trigonal ordered Mg<sub>0.125</sub>Hg<sub>0.25</sub>Zn<sub>0.625</sub>S (P3m1), Ga replacing Zn (site 4 of 5), 1/15 substitution
functional: r2SCAN
cell parameter a: 3.914 Å
lattice parameter c: 26.07 Å
mean dopant–neighbour distance over the 4 closest atoms: 2.346 Å
change in average atomic volume: 0.875 %